First-principles data

1. LaRh6Si4 (P-6m2), (10-10) surface: DFT (r2SCAN) E_surf 2.07 J m-2
2. Cs2HfCl4F2 (C2/m): hybrid DFT (HSE06) theoretical band gap Eg 5.71 eV
3. Cd₈Ho₃ (R3̄m, No. 166): DFT (r2SCAN) mass density 9.06 g/cm^3, formation energy ΔEcp relative to the most competing phases 18 meV/atom, N(EF) 0.26 per eV per atom
4. Sn₃Se₄ (R3̄m, No. 166): Boltzmann equation in r2SCAN+rVV10 mean relative phonon linewidth at room temperature (r2SCAN) 2.3 %
5. zinc aluminum telluride (ZnAl₂Te₄) (I4̄, No. 82): hybrid DFT (HSE06) total magnetic moment per atom 0.00 Bohr magnetons per atom
6. Gd2W4O15 (P21/c): Meep, on r2SCAN+U with the gap of HSE06 wire-grid extinction ratio (ER) at λ = 365 nm 0.0 dB, wire-grid transmittance T at λ = 365 nm 96 %
7. Pd₂NiCa₂ (Cmce, No. 64), (131) facet, without spin polarization: DFT (r2SCAN) electron work function 3.27 eV
8. SnHg₂Se₄ (I4̄, No. 82): r2SCAN+rVV10 largest principal value of the r2SCAN BTE lattice thermal conductivity tensor at room temperature 1.08 W/m·K
9. SrSiO3 (P-1), (001) surface: DFT (r2SCAN) E_surf 0.70 J m-2
10. CrB-type HfAl (Cmcm), (111) surface: DFT (r2SCAN) electron work function 4.27 eV
11. Sr2CrO3Cl (P4/nmm): harmonic phonons (r2SCAN+U, with PBEsol+U's Born charges) lowest ω_opt(Γ) (r2SCAN+U, < 0 if imaginary) 57 cm-1, highest Γ-point phonon frequency without LO-TO splitting (r2SCAN+U) 668 cm-1, lowest phonon frequency at cell-doubling wave vectors (r2SCAN+U, negative if imaginary) 29 cm-1, largest imaginary phonon frequency (r2SCAN+U, reported as negative, 0 if none) 0 cm-1, phonon ω_max (r2SCAN+U) 710 cm-1, mean phonon wavenumber at the r²SCAN+U level 275 cm-1
12. HfBa₂O₄ (I4/mmm, No. 139): hybrid DFT (HSE06) largest principal value of the lattice thermal conductivity tensor at room temperature (HSE06, phonon BTE) 4.20 W/m·K
13. Cs₂SiS₃ (C2/m, No. 12), (112̄) facet: r2SCAN+rVV10 (remark: perhaps lowered by a distortion) E_surf 0.29 J m-2
14. SnLa₂O₂ (I4/mmm, No. 139): r2SCAN+rVV10, from the optical spectrum free-carrier plasma energy 4.05 eV
15. monoclinic samarium oxymolybdate: DFT (r2SCAN) largest principal value of the r2SCAN BTE lattice thermal conductivity tensor at room temperature 3.32 W/m·K
16. Hg3BeTe4 (P-43m): G0W0 with spin-orbit coupling theoretical band gap Eg 0.59 eV
17. Mn₃V₃Si₂ (R3m, No. 160): DFT (r2SCAN) incompressibility 208 GPa
18. InBiTe (Pnma, No. 62): AMSET without the carriers' screening of phonons (r2SCAN's bands fitted to HSE06's, with spin-orbit coupling) POP share of the total hole scattering rate at room temperature (pure crystal) 86 %, thermoelectric power factor (PF) anisotropy ratio, best/worst axis, with hole doping optimized for the best axis (AMSET, T = 300 K) 54.4, maximum p-type power factor along the best axis at room temperature from AMSET 24.9 μW/(cm K²), AMSET-predicted p-type electrical conductivity at a carrier density of 10¹⁹ cm⁻³ and T = 300 K 121 S/cm, μh (p = 10¹⁹ cm⁻³, 300 K, AMSET) 76 cm² V⁻¹ s⁻¹
19. Ni₂Sb₃Te (Pm, No. 6): r2SCAN+rVV10 cell volume per atom 21.3 Å³/atom
20. InCd₂LiTe₄ (I4̄2m, No. 121): an optimally tuned hybrid (PBE-based) tuned percentage of short-range HF exchange 34.6 %, position variance ⟨r²⟩ − ⟨r⟩² of the tuning Wannier function 3.40 Å²
21. Hf3AlO (Cmcm): r2SCAN, for the best-conducting or the mean polarisation (remark: above a zero of ε1 at 1.43 eV that is too damped to count) lowest plasmon energy ħω_p (highest-conductivity or averaged polarization) 17.35 eV
22. strontium gallium germanate (Sr₃Ga₂Ge₄O₁₄) (C2, No. 5), temperature: 300, grain: 20, mass of: Sr, mass: 40.1: Boltzmann equation in r2SCAN, with Sr's mass set to 40.1 wave-like tunneling fraction of the lattice thermal conductivity at room temperature from the Boltzmann transport equation in r2SCAN with the mass of one element altered 30.20 %, four-phonon scattering fraction for heat-carrying modes at room temperature from the Boltzmann transport equation with r2SCAN and an altered atomic mass for one element 20.4 %, κ-weighted median phonon MFP at room temperature with mass substitution on one element (Boltzmann transport, r2SCAN meta-GGA) 8.3 nm, a-axis lattice thermal conductivity κ_lat at room temperature with mass substitution on one element (r2SCAN, phonon BTE) 1.94 W/m·K, κL along b at room temperature (r2SCAN, phonon BTE, modified mass for one element) 1.60 W/m·K, c-axis lattice thermal conductivity at room temperature from the Boltzmann transport equation in r2SCAN with the atomic mass of one element altered 2.41 W/m·K
23. SiTeS (P2₁/c, No. 14): AMSET without the carriers' screening of phonons (r2SCAN's bands fitted to HSE06's, with spin-orbit coupling) S (AMSET, p = 10¹⁹ cm⁻³, T = 900 K) 611 μV/K, Fröhlich scattering rate for holes in the pristine material at 900 K 262.9 per ps, POP share of the total hole scattering rate at 900 K (pure crystal) 64 %
24. γ-MoC (P-6m2): DFT (r2SCAN) ρph(300 K) along the best-conducting direction (r2SCAN, SOC-corrected where applicable) 7.80 μΩ cm
25. MnCu4Sn (F-43m): DFT-PBEsol phonon-limited current spin polarization P, maximized over direction 0.00 %, magnitude of the average transport spin polarization (electron–phonon scattering only) 0.00 %, electron-phonon resistivity at room temperature along the direction of highest conductivity 17.94 μΩ cm
26. GeSi7O16 (P3121): Boltzmann equation in r2SCAN mean fractional phonon linewidth at room temperature from r²SCAN Boltzmann transport calculations 1.85 %
27. zinc-blende ZnTe: r2SCAN+rVV10 maximum thickness-mode coupling k_t² for longitudinal bulk acoustic waves 0.0 %, largest d33 over all crystal orientations 0.94 pC/N, maximum longitudinal piezoelectric constant e33 0.06 C/m2, maximum effective transverse piezoelectric coefficient e31,f 0.06 C/m2, largest g33 over all crystal orientations 10.3 mV m/N, max. harvester FoM e31,f²/ε 0.0 GPa
28. La2InTe (Cmcm): Boltzmann equation in r2SCAN (remark: without scattering by electrons; metallic, and in good metals electrons carry most of the heat; the lattice part leaves out scattering by electrons, so may be too high) anisotropy factor κ_lat(max)/κ_lat(min) at room temperature from the BTE with the r2SCAN meta-GGA 2.93, minimum over directions of the r2SCAN lattice thermal conductivity (LTC) at room temperature 2.86 W/m·K, orientation-averaged phonon thermal conductivity at room temperature from r²SCAN Boltzmann transport calculations 6.48 W/m·K
29. Ga₂ZnGeN₄ (I4̄2m, No. 121): hybrid DFT (HSE06) cell volume per atom 11.3 Å³/atom
30. Ga₃CuHf₂ (Cm, No. 8), (310) facet: DFT (r2SCAN) E_surf 1.66 J m-2
31. NbCuSi2 (P4/nmm): DFT (r2SCAN) formation enthalpy -0.45 eV per atom
32. BiAgPd₃ (P2₁/m, No. 11): DFT (r2SCAN) formation enthalpy -0.18 eV per atom